When an O atom (bonded to 3 In and 1 Ga; 3.50 Å from the defect) at an O vacancy holding one H (charge +1; as H on metal; the missing O was bonded to 1 In and 2 Ga; nearest metals Ga at 2.1 Å, In at 2.3 Å, Ga at 2.7 Å, Ga at 3.3 Å and In at 3.5 Å) in amorphous In-Ga oxide (In:Ga = 3:1) is calculated with HSE06 on r2SCAN geometries (remark: such values missed their lab check; a learned potential made the glass), the ¹⁷O quadrupolar coupling constant C_Q is -2.61 MHz. We ran scalar-relativistic r2SCAN on a two-atom system of uncharged Ti and La in free space (lowest state found, referenced to the free atoms) (remark: not checked against measurements; r2SCAN's free Ti atom has a configuration that isn't the lowest in CCSD(T); r2SCAN's free La atom has a configuration that isn't the lowest in CCSD(T)) and found that its interaction energy ΔE_int at 1.6 Å is 10.05 eV, its interaction energy ΔE_int at 1.8 Å is 2.174 eV, its interaction energy ΔE_int at 2 Å is -0.769 eV and its interaction energy ΔE_int at 2.2 Å is -1.703 eV. We ran scalar-relativistic ωB97M-V on a two-atom system of uncharged Mo and Hg in free space (lowest state found, referenced to the free atoms) (remark: not checked against measurements) and found that its interaction energy ΔE_int at 1.5 Å is 35.49 eV, its interaction energy ΔE_int at 1.6 Å is 24.66 eV, its interaction energy ΔE_int at 1.8 Å is 11.69 eV, its interaction energy ΔE_int at 2 Å is 5.277 eV, its interaction energy ΔE_int at 2.2 Å is 2.166 eV and its interaction energy ΔE_int at 2.4 Å is 0.719 eV. We ran r2SCAN+rVV10 on substitutional Ag on the B site (Ag_B) in freestanding monolayer h-BN (remark: depends on the cell's size; a lower bound, as the guest's own compounds aren't counted; not checked against measurements) and found that its E_form of the neutral defect, B-rich, Ag reference: fcc bulk is 9.39 eV and its E_form of the neutral defect, N-rich, Ag reference: fcc bulk is 6.70 eV.